DFT results

Within rev-vdW-DF2//r2SCAN+rVV10, the reaction O-Si(nPr)Cl2* + H2O → O-Si(nPr)Cl(OH)* + HCl (co-reactant's ligand exchange; following O-H* + Si(nPr)Cl3 → O-Si(nPr)Cl2* + HCl; the grafted Si is bonded to one O of the surface) on α-cristobalite SiO2(101) with 4.9 Q3 silanols (single Si-OH) per nm² (1.63 nm² cell) (remark: not checked against measurements) is found to have a pre-reaction adsorption energy, negative when bound of -0.54 eV, an energy of reaction between isolated reactants and isolated products of -0.27 eV, a reaction energy ΔE, separated reactants → separated products, at the most favorable site found of -0.33 eV, a reaction energy from separated reactants to adsorbed products, before desorption of -0.73 eV and an energy of desorption of the gaseous product of 0.46 eV.